DFT results

According to GGA-PBEsol, Ru3As2 in P-3m1 has an electronic DOS in a window of about ±0.2 eV centered on the Fermi energy of 0.672 states/eV per atom.